Relaxed structures from a DFT study of Ag on Si's site in SiC (F-43m)

They can include metastable forms and reference structures, such as a clean host or a free molecule. Learned potentials proposed many of the starting structures, and made any amorphous part.

A periodic cell (AgC128Si127, net moment 3 μB), relaxed in r2SCAN:
256
Lattice="-8.7134 8.7134 8.7134 8.7134 -8.7134 8.7134 8.7134 8.7134 -8.7134" pbc="T T T"
C 7.476 7.478 -7.477
Si 8.717 6.51 -6.51
Si 6.509 8.718 -6.51
C 7.619 5.423 -5.422
C 5.421 7.621 -5.422
Si 4.355 4.356 -4.356
Si 6.53 6.532 -4.351
Si 8.714 4.345 -4.345
Si 4.344 8.715 -4.345
C 3.267 3.268 -3.267
C 7.624 3.261 -3.26
C 11.976 3.27 -3.269
C 5.442 5.444 -3.263
C 9.802 5.445 -3.265
C 3.259 7.625 -3.26
C 7.623 7.624 -3.268
C 5.443 9.803 -3.265
C 3.269 11.977 -3.269
Si 4.359 2.18 -2.18
Si 8.713 2.175 -2.174
Si 13.063 2.182 -2.181
Si 2.179 4.36 -2.18
Si 6.535 4.356 -2.177
Si 10.889 4.358 -2.176
Si 4.354 6.536 -2.177
Si 8.712 6.535 -2.178
Si 2.173 8.714 -2.174
Si 6.534 8.713 -2.178
Si 4.357 10.891 -2.177
Si 2.181 13.065 -2.181
C 3.27 1.091 -1.091
C 7.622 1.087 -1.087
C 11.98 1.09 -1.089
C 1.09 3.271 -1.091
C 5.447 3.269 -1.089
C 9.802 3.267 -1.088
C 3.268 5.448 -1.089
C 7.624 5.447 -1.089
C 1.086 7.624 -1.087
C 5.445 7.625 -1.089
C 3.266 9.803 -1.088
C 1.088 11.982 -1.089
Ag -0.001 0 0
Si 4.355 0 0
Si 8.712 0 0
Si 13.069 0 0.001
Si 2.202 2.203 -0.004
Si 6.533 2.178 0
Si 10.891 2.178 0.001
Si -0.001 4.357 0.001
Si 4.367 4.368 -0.001
Si 8.712 4.357 0.001
Si 2.177 6.535 0
Si 6.538 6.539 0
Si -0.001 8.713 0
Si 4.355 8.713 0.001
Si 2.177 10.892 0.001
Si -0.001 13.07 0
C 3.27 -1.091 1.092
C 7.622 -1.087 1.088
C 11.98 -1.09 1.09
C 5.444 1.09 1.09
C 9.802 1.087 1.088
C 14.154 1.091 1.092
C -1.093 3.271 1.092
C 3.29 3.291 1.093
C 7.623 3.267 1.089
C 11.978 3.269 1.09
C 1.088 5.445 1.09
C 9.8 5.447 1.09
C 5.452 5.453 1.089
C -1.089 7.624 1.088
C 3.266 7.624 1.089
C 7.625 7.626 1.09
C 1.086 9.803 1.088
C 5.445 9.802 1.09
C -1.091 11.982 1.09
C 3.268 11.979 1.09
C 1.09 14.155 1.092
C 1.235 1.236 1.236
Si 4.359 -2.18 2.181
Si 8.713 -2.175 2.175
Si 13.063 -2.182 2.182
Si 2.202 -0.004 2.204
Si 6.533 0 2.179
Si 10.891 0 2.179
Si -0.006 2.203 2.204
Si 4.361 2.182 2.182
Si 8.712 2.175 2.175
Si 13.065 2.18 2.181
Si -2.182 4.36 2.181
Si 2.181 4.362 2.182
Si 6.535 4.358 2.178
Si 10.889 4.356 2.178
Si -0.001 6.535 2.179
Si 4.357 6.536 2.178
Si 8.712 6.535 2.179
Si -2.176 8.714 2.175
Si 2.173 8.713 2.175
Si 6.534 8.713 2.179
Si -0.001 10.892 2.179
Si 4.354 10.89 2.178
Si -2.183 13.065 2.182
Si 2.179 13.066 2.181
C 3.267 -3.268 3.268
C 7.624 -3.261 3.261
C 11.976 -3.27 3.27
C 1.09 -1.091 3.272
C 5.447 -1.089 3.269
C 9.802 -1.088 3.267
C -1.093 1.091 3.272
C 3.29 1.093 3.291
C 7.623 1.088 3.267
C 11.978 1.089 3.269
C -3.269 3.268 3.268
C 1.092 3.291 3.291
C 5.449 3.27 3.27
C 9.801 3.261 3.261
C -1.091 5.448 3.269
C 3.269 5.45 3.27
C 7.623 5.445 3.266
C -3.262 7.625 3.261
C 1.087 7.624 3.267
C 5.443 7.624 3.266
C -1.089 9.803 3.267
C 3.259 9.802 3.261
C -3.271 11.977 3.27
C 1.088 11.979 3.269
Si 8.714 -4.345 4.346
Si 8.711 4.345 4.346
Si -4.346 8.715 4.346
Si 4.344 8.712 4.346
Si 4.355 -4.356 4.357
Si 2.179 -2.18 4.361
Si 6.535 -2.177 4.356
Si 10.889 -2.177 4.358
Si -0.001 0 4.357
Si 4.367 -0.002 4.369
Si 8.712 0 4.357
Si -2.182 2.18 4.361
Si 2.181 2.182 4.363
Si 6.535 2.177 4.358
Si 10.889 2.177 4.356
Si -4.357 4.356 4.357
Si -0.003 4.368 4.369
Si 4.356 4.357 4.358
Si -2.178 6.536 4.356
Si 2.176 6.536 4.358
Si 6.532 6.533 4.354
Si -0.001 8.713 4.357
Si -2.178 10.891 4.358
Si 2.176 10.89 4.356
C 7.619 -5.423 5.423
C 5.442 -3.263 5.444
C 9.802 -3.265 5.445
C 3.268 -1.089 5.449
C 7.624 -1.089 5.447
C 1.088 1.09 5.446
C 9.8 1.089 5.447
C -1.091 3.269 5.449
C 7.623 3.265 5.445
C -3.265 5.444 5.444
C 5.444 5.445 5.446
C 9.805 5.423 5.423
C -5.424 7.621 5.423
C -1.091 7.625 5.447
C 3.264 7.624 5.445
C 7.621 7.622 5.442
C -3.267 9.803 5.445
C 1.088 9.802 5.447
C 5.421 9.806 5.423
C 5.452 1.089 5.453
C 3.269 3.27 5.45
C 1.087 5.453 5.453
Si 8.717 -6.51 6.511
Si 6.53 -4.351 6.532
Si 4.355 -2.177 6.537
Si 8.712 -2.179 6.536
Si 2.177 0 6.535
Si 6.538 -0.001 6.539
Si -0.001 2.178 6.535
Si 4.357 2.177 6.537
Si 8.712 2.179 6.536
Si -2.178 4.356 6.537
Si 2.176 4.358 6.537
Si 6.532 4.353 6.534
Si -4.352 6.532 6.532
Si -0.002 6.539 6.539
Si 4.352 6.533 6.534
Si 8.708 6.51 6.511
Si -6.511 8.718 6.511
Si -2.18 8.713 6.536
Si 2.178 8.713 6.536
Si 6.509 8.709 6.511
C 7.476 -7.478 7.478
C -7.479 7.477 7.478
C 5.422 -5.423 7.621
C 3.259 -3.261 7.625
C 7.623 -3.268 7.624
C 1.086 -1.087 7.624
C 5.445 -1.089 7.626
C -1.089 1.087 7.624
C 3.266 1.088 7.624
C 7.625 1.09 7.626
C -3.262 3.261 7.625
C 1.087 3.267 7.624
C 5.443 3.265 7.625
C -5.424 5.423 7.621
C -1.091 5.447 7.626
C 3.264 5.445 7.625
C 7.621 5.442 7.623
C -3.269 7.624 7.624
C 1.089 7.626 7.626
C 5.441 7.622 7.623
Si 6.509 -6.51 8.718
Si 4.344 -4.345 8.715
Si 2.173 -2.175 8.715
Si 6.534 -2.179 8.714
Si -0.001 0 8.714
Si 4.356 0 8.714
Si -2.176 2.175 8.714
Si 2.173 2.175 8.713
Si 6.534 2.179 8.714
Si -4.346 4.345 8.715
Si 4.344 4.345 8.712
Si -0.001 4.357 8.714
Si -6.511 6.51 8.718
Si -2.18 6.535 8.714
Si 2.178 6.535 8.714
Si 6.509 6.51 8.71
C 5.443 -3.265 9.803
C 3.266 -1.088 9.803
C 1.086 1.087 9.804
C 5.445 1.089 9.802
C -1.089 3.267 9.803
C 3.259 3.261 9.803
C -3.267 5.445 9.803
C 1.088 5.447 9.802
C 5.421 5.423 9.807
Si 4.357 -2.177 10.891
Si 2.177 0 10.893
Si -0.001 2.178 10.893
Si 4.354 2.177 10.891
Si -2.178 4.358 10.891
Si 2.176 4.356 10.891
C 3.269 -3.27 11.977
C 1.088 -1.09 11.982
C -1.091 1.09 11.982
C 3.268 1.089 11.979
C -3.271 3.27 11.977
C 1.088 3.269 11.979
Si 2.181 -2.182 13.065
Si -0.001 0 13.071
Si -2.183 2.182 13.065
Si 2.179 2.18 13.067
C 1.09 1.091 14.156

A periodic cell (AgC128Si127, charge -1, net moment 2 μB), relaxed in r2SCAN:
256
Lattice="-8.7134 8.7134 8.7134 8.7134 -8.7134 8.7134 8.7134 8.7134 -8.7134" pbc="T T T"
C 7.458 7.504 -7.458
Si 8.688 6.532 -6.521
Si 6.506 8.698 -6.506
C 7.619 5.421 -5.417
C 5.403 7.626 -5.403
C 9.8 7.623 -5.44
C 7.614 9.802 -5.435
C 5.444 11.979 -5.445
Si 4.354 4.355 -4.354
Si 6.524 6.533 -4.353
Si 10.888 6.536 -4.357
Si 8.71 8.714 -4.359
Si 6.532 10.89 -4.353
Si 8.709 4.348 -4.347
Si 4.336 8.712 -4.337
C 7.625 3.26 -3.259
C 11.976 3.27 -3.27
C 5.44 5.442 -3.26
C 9.801 5.445 -3.264
C 3.251 7.625 -3.251
C 7.621 7.623 -3.266
C 5.44 9.803 -3.261
C 3.269 11.977 -3.27
Si 8.712 2.175 -2.174
Si 13.065 2.18 -2.181
Si 2.177 4.354 -2.178
Si 6.534 4.355 -2.177
Si 10.889 4.358 -2.178
Si 4.351 6.535 -2.175
Si 8.711 6.536 -2.18
Si 2.17 8.714 -2.17
Si 6.533 8.713 -2.179
Si 4.356 10.892 -2.176
Si 2.182 13.071 -2.183
C 16.192 1.233 -1.234
C 7.623 1.087 -1.087
C 11.979 1.089 -1.089
C 1.091 3.265 -1.091
C 5.448 3.268 -1.089
C 9.802 3.267 -1.088
C 14.136 3.287 -1.089
C 3.266 5.445 -1.088
C 7.624 5.447 -1.089
C 1.084 7.623 -1.084
C 5.444 7.625 -1.088
C 3.263 9.804 -1.086
C 7.625 9.8 -1.089
C 1.088 11.986 -1.089
Si 8.712 -0.001 0.001
Si 13.071 0 0.003
Si 2.197 2.186 -0.006
Si 6.533 2.177 0.001
Si 10.892 2.177 0
Si 15.227 2.185 0.007
Si -0.001 4.347 0
Si 4.365 4.364 0
Si 8.712 4.357 0
Si 13.059 4.364 0.001
Si 2.175 6.532 0.001
Si 6.537 6.538 0
Si -0.001 8.714 0
Si 4.354 8.714 0.001
Si 8.712 8.713 0
Si 2.175 10.898 0
Si -0.001 13.084 0
Ag -0.002 17.39 0.001
C 7.623 -1.088 1.088
C 11.979 -1.09 1.092
C 5.446 1.089 1.09
C 9.801 1.087 1.088
C 14.148 1.089 1.098
C -1.093 3.265 1.092
C 3.289 3.287 1.09
C 7.623 3.267 1.089
C 11.977 3.268 1.09
C 1.088 5.441 1.09
C 9.801 5.447 1.09
C 5.451 5.452 1.089
C -1.086 7.623 1.085
C 3.265 7.623 1.089
C 7.624 7.626 1.09
C 1.086 9.805 1.088
C 5.444 9.802 1.09
C -1.09 11.986 1.09
C 3.266 11.983 1.09
C 1.086 14.17 1.088
C 1.233 1.233 1.235
Si 4.355 -2.177 2.176
Si 8.712 -2.175 2.176
Si 13.066 -2.18 2.189
Si 2.195 -0.006 2.197
Si 6.533 0 2.179
Si 10.892 -0.001 2.18
Si -0.008 2.185 2.199
Si 4.359 2.18 2.181
Si 8.712 2.175 2.176
Si 13.065 2.176 2.181
Si -2.18 4.354 2.179
Si 2.18 4.355 2.181
Si 6.535 4.358 2.179
Si 10.89 4.355 2.178
Si 0 6.532 2.177
Si 4.356 6.535 2.178
Si 8.713 6.536 2.181
Si -2.172 8.714 2.171
Si 2.173 8.714 2.174
Si 6.533 8.714 2.18
Si -0.001 10.898 2.177
Si 4.352 10.894 2.177
Si -2.184 13.071 2.184
Si 2.171 13.08 2.173
C 3.266 -3.265 3.267
C 7.624 -3.261 3.261
C 11.973 -3.271 3.273
C 5.447 -1.09 3.27
C 9.801 -1.089 3.269
C 3.289 1.091 3.291
C 7.623 1.089 3.269
C 11.974 1.09 3.273
C 1.089 3.286 3.29
C 5.449 3.27 3.271
C 9.8 3.26 3.26
C -1.089 5.445 3.268
C 3.268 5.448 3.27
C 7.623 5.445 3.265
C -3.253 7.625 3.252
C 1.087 7.623 3.266
C 5.443 7.623 3.266
C -1.087 9.804 3.265
C 3.259 9.803 3.26
C 7.622 9.803 3.267
C -3.271 11.977 3.271
C 1.088 11.983 3.267
Si 8.713 -4.349 4.347
Si 8.715 4.349 4.348
Si -4.339 8.712 4.338
Si 4.345 8.713 4.347
Si 4.353 -4.355 4.355
Si 6.534 -2.178 4.356
Si 10.888 -2.179 4.362
Si 4.366 -0.001 4.368
Si 8.712 0.001 4.359
Si 2.18 2.18 4.361
Si 6.536 2.18 4.361
Si 10.889 2.178 4.357
Si -4.356 4.355 4.355
Si -0.002 4.364 4.367
Si 4.358 4.359 4.36
Si -2.177 6.535 4.353
Si 2.177 6.535 4.358
Si 6.537 6.536 4.358
Si -0.001 8.714 4.355
Si -2.178 10.892 4.357
Si 2.175 10.894 4.354
C 5.443 -3.266 5.445
C 9.8 -3.268 5.447
C 3.268 -1.09 5.449
C 7.624 -1.09 5.448
C 1.089 1.089 5.447
C 9.799 1.091 5.449
C -1.091 3.268 5.45
C 7.623 3.27 5.447
C -3.262 5.442 5.442
C 5.445 5.448 5.447
C 9.806 5.421 5.418
C -5.405 7.626 5.404
C -1.09 7.625 5.445
C 3.264 7.623 5.445
C 7.624 7.623 5.441
C -3.263 9.803 5.441
C 1.088 9.802 5.446
C 5.422 9.804 5.424
C -5.446 11.979 5.446
C 5.452 1.089 5.454
C 3.269 3.27 5.45
C 1.087 5.452 5.453
Si 6.532 -4.358 6.533
Si 4.355 -2.178 6.536
Si 8.712 -2.182 6.537
Si 2.178 0 6.534
Si 6.538 0 6.54
Si -0.001 2.177 6.534
Si 4.359 2.18 6.538
Si 8.712 2.184 6.538
Si -2.178 4.355 6.536
Si 2.177 4.358 6.537
Si 6.54 4.367 6.541
Si -4.355 6.533 6.526
Si -0.001 6.538 6.538
Si 4.356 6.536 6.538
Si 8.736 6.532 6.522
Si -6.508 8.699 6.507
Si -2.181 8.713 6.534
Si 2.178 8.714 6.535
Si 6.516 8.708 6.517
Si -4.354 10.89 6.533
C -7.46 7.504 7.459
C 3.26 -3.261 7.626
C 7.623 -3.272 7.625
C 1.087 -1.088 7.624
C 5.447 -1.09 7.626
C 3.267 1.089 7.624
C 7.625 1.091 7.627
C -3.26 3.26 7.626
C 1.087 3.267 7.625
C 5.445 3.27 7.625
C -5.419 5.421 7.621
C -1.09 5.447 7.626
C 3.264 5.445 7.625
C 7.625 5.457 7.627
C -3.268 7.623 7.623
C 1.088 7.626 7.626
C 5.44 7.623 7.626
C -5.436 9.802 7.616
Si 2.174 -2.175 8.714
Si 6.536 -2.182 8.713
Si 4.357 0.001 8.714
Si -2.176 2.175 8.714
Si 2.174 2.175 8.714
Si 6.536 2.184 8.714
Si -4.349 4.349 8.711
Si 4.346 4.349 8.717
Si -0.001 4.357 8.714
Si -6.523 6.532 8.69
Si -2.181 6.536 8.713
Si 2.179 6.536 8.715
Si 6.521 6.532 8.738
Si -4.36 8.714 8.711
C 5.445 -3.268 9.802
C 3.268 -1.089 9.802
C 1.086 1.087 9.803
C 5.448 1.091 9.8
C -1.089 3.267 9.803
C 3.258 3.26 9.802
C -3.266 5.445 9.803
C 1.088 5.447 9.802
C 5.417 5.421 9.807
C -5.442 7.623 9.802
Si 4.36 -2.179 10.89
Si 2.178 -0.001 10.893
Si -0.001 2.177 10.893
Si 4.355 2.178 10.89
Si -2.179 4.358 10.891
Si 2.176 4.355 10.892
C 3.271 -3.271 11.974
C 1.09 -1.09 11.98
C 3.271 1.09 11.975
C -3.271 3.27 11.977
C 1.089 3.268 11.978
Si 2.187 -2.18 13.067
Si 0.001 0 13.073
Si -2.182 2.181 13.067
Si 2.179 2.176 13.067
C 1.097 1.089 14.149
C -1.091 3.287 14.137
Si 0.005 2.186 15.229
